Calculated properties

## lattice diffusion of Si in fcc Al
DFT (r2SCAN) results
remark: this method missed its lab check
Si_Al–V_Al pair migration barrier: 0.69 eV